Compound & Space group & System & Functional & Result \\
\hline
IrHfCa(100) surface & P4/nmm & 4.5 Å thick layer & HSE06 & WF 2.63 eV \\
ThSi2-type yttrium disilicide & - & - & HSE06 & D(E) averaged from about 0.4 eV below to about 0.4 eV above EF 0.345 states/eV per atom \\